Computed values

the reaction Ru(CH3)Cp(CO)2* + O* → Ru(cyclo[CCHCHCHCH])(CH3)(CO)2* + OH* on Ru(0001) by RPBE//rev-vdW-DF2 (remark: this method puts whole depositions too far uphill) => ΔrE for separately adsorbed species -0.45 eV